[HSE06 hybrid DFT] trigonal TmAcNpO₆ (P3̄1c) (remark: 4f levels left out): calculated energy band gap = 3.9 eV
[r2SCAN meta-GGA] tetragonal CuAu₅Bi₄ (I4): magnitude of the Bi quadrupole coupling constant = 86.4 MHz, highest zero-field quadrupole resonance frequency of the Bi nuclei = 13.7 MHz
[r2SCAN+rVV10 shifted to the HSE06 gap] CsLiNpSe3 (Cmcm): calculated optical absorption onset relative to E_g = 0.17 eV, direct optical absorption onset E_onset at 10 μm⁻¹ = 2.73 eV, direct-transition absorption coefficient α(589 nm) = 0.62 per μm, photovoltaic efficiency limit of a 0.5 μm film from direct optical transitions = 18.9 %
[r2SCAN meta-GGA] monoclinic Ni₅Cu₇ (C2/m): D(E_F) = 0.70 per eV per atom
[r2SCAN meta-GGA] monoclinic Ta₄Nb₂C₃As₃ (C2/c): per-atom electron population of the occupied As(4s) states = 1.5, As 4s-band center vs. E_F (occupied states) = -12.25 eV, per-atom electron population of the occupied As(4p) states = 3.7, As 4p-band center vs. E_F (occupied states) = -4.31 eV
[r2SCAN shifted to the HSE06 gap] ZnMnSe2 (P3m1): long-wavelength index of refraction = 2.43, optical dielectric constant = 5.89, refractive index at 589 nm = 2.60, birefringence in the long-wavelength limit = 0.020, optical anisotropy Δn (589 nm) = 0.030, direct optical absorption onset E_onset at 1 μm⁻¹ = 2.70 eV
[HSE06 hybrid DFT] tetragonal barium hydride chloride (P4/nmm): calculated minimum direct energy gap = 4.52 eV, calculated band gap including spin-orbit coupling = 4.52 eV
[r2SCAN+rVV10] Li2InAlTe4 (I-4): d_NN(Al–Te) = 2.62 Å, d_NN(Li–Te) = 2.73 Å, d_NN(In–Te) = 2.80 Å
[HSE06 hybrid DFT] LiZn2InS4 (I-42m): calculated energy band gap = 3.2 eV
[r2SCAN meta-GGA] hexagonal Mg₄RhPdSi₂ (P6̄m2): d_NN(Pd–Si) = 2.44 Å, d_NN(Rh–Si) = 2.44 Å, smallest magnesium–magnesium separation d_min = 2.80 Å, d_NN(Mg–Si) = 2.81 Å
[r2SCAN+U] rhombohedral Li₂SrMnCl₆ (R3): manganese site moment = 4.52 μB
[HSE06 hybrid DFT] trigonal Rb₃Li₂PuF₉ (P3̄m1): calculated minimum direct energy gap = 3.99 eV
[r2SCAN+U] triclinic Fe₆OF₁₁ (P1): bulk-to-shear modulus ratio = 3.08, longitudinal sound velocity v_L = 6.16 km s⁻¹, transverse elastic wave velocity v_t = 2.93 km s⁻¹, mean acoustic wave velocity = 3.30 km s⁻¹, T_D = 429 K, glass limit of κ_lat = 1.3 W/m·K
[r2SCAN+rVV10] orthorhombic SnSeS (Pmn2₁): valence-band density-of-states effective mass = 1.7 m₀, effective density of states in the valence band at 300 K = 5.6e+19 cm⁻³, energy spacing of the two uppermost valence bands = 0.00 eV
[r2SCAN+rVV10] Cu2CdSnTe4 (I-42m): energy spacing of the two uppermost valence bands = 0.00 eV
[r2SCAN+rVV10] La4SnAsSe2 (P2/m): bare Drude plasma energy = 3.08 eV, minimum Drude plasma frequency over polarization directions = 3.03 eV, lowest plasmon excitation energy = 11.63 eV, absorptance averaged over the solar spectrum in the opaque limit = 66 %, light transmittance τ_v of a 10 nm layer = 49 %, width of the energy range where the principal components of Re ε differ in sign = 0.00 eV
[r2SCAN meta-GGA] orthorhombic CuSbS (Pnma): d_NN(Cu–S) = 2.28 Å, d_NN(Sb–S) = 2.48 Å
[r2SCAN meta-GGA] hexagonal NdCuAl (P6̄2m): reflectance dip wavelength = 400 nm, dip reflectivity R_dip = 48 %
[r2SCAN meta-GGA] monoclinic Ni₄Cu₂Al (P2₁/m): average Bader charge of Ni = -0.36 e, average Bader charge of Cu = -0.26 e, average Bader charge of Al = 1.96 e
[r2SCAN with spin–orbit coupling] triclinic C₁₈H₃₆F₆N₄NiO₆S₄ (P1̄): r2SCAN+SOC band gap = 2.27 eV
[r2SCAN meta-GGA] tetragonal SrRuRhGe₂ (I4̄m2): volume-normalised absorption cross-section of a small spherical particle in water over 400–700 nm = 16 μm²/μm³, volume-normalised absorption cross-section of a small spherical particle in water over 700–1350 nm = 7.3 μm²/μm³
[r2SCAN+rVV10 shifted to the HSE06 gap] TlHgAuS2 (P2/c): long-wavelength index of refraction = 3.00, optical dielectric constant = 9.02, refractive index at 589 nm = 3.61, birefringence in the long-wavelength limit = 0.303, optical anisotropy Δn (589 nm) = 0.767, direct optical absorption onset E_onset at 1 μm⁻¹ = 1.62 eV
[r2SCAN meta-GGA] Mg3HfPt4 (Pmma): per-atom electron population of the occupied Hf(5d) states = 3.1, Hf 5d-band center vs. E_F (occupied states) = -3.55 eV, per-atom electron population of the occupied Pt(5d) states = 9.2, Pt 5d-band center vs. E_F (occupied states) = -3.71 eV
[r2SCAN meta-GGA] rhombohedral MnPd₂Sn₄ (R3̄m): D(E_F) = 0.35 per eV per atom